First-principles data

Task: estimate the r²SCAN+rVV10 result for the reaction SiHCl3(g) → SiCl3* + H* (dissociative adsorption) at two bonded surface atoms (bare Si and bare Si) on otherwise H-saturated Si(110) (surface cell area 1.25 nm²).
Answer: transition-state interatomic distance of the Si–Si bond made in the reaction 3.12 Å, d(H–Si) at the TS (bond formed) 1.69 Å, transition-state interatomic distance of the Si–H bond broken in the reaction 1.61 Å and lower limit of the transition-state imaginary frequency 149 cm-1